AlGeSe$_3$ [R$\bar{3}$, #148], carriers: electrons
functional: PBEsol, with HSE06's band energies
share of electron resistivity from LA and TA phonon scattering (nearest 5%): 5 %
electron density-of-states effective mass (HSE06): 0.18 m0

1T-zirconium diselenide [P$\bar{3}$m1, #164]
functional: PBEsol, with HSE06's band energies
share of electron resistivity from LA and TA phonon scattering (nearest 5%): 5 %
electron momentum relaxation time: 15 fs
best-axis electron mobility from a full-matrix-element calculation: 64 cm2/V·s
abs(S) at n$_e$ = 10¹⁸ cm⁻³ (same model): 500 μV K⁻¹
electron density-of-states effective mass (HSE06): 1.46 m0
μ$_e$ ⊥ c (tetragonal, trigonal or hexagonal): 64 cm2/V·s